r2SCAN run on tetragonal NiRh3Ir12 (P4/mmm, No. 123) finished: volume = 13.9 Å3/atom
r2SCAN run on monoclinic Cu3Ag (C2/m, No. 12) finished: volume = 13.0 Å3/atom
r2SCAN run on CaYCu4 (Imm2) finished: volume = 17.9 Å3/atom
r2SCAN run on orthorhombic TlLa2SbO7 (Imma, No. 74) finished: volume = 14.6 Å3/atom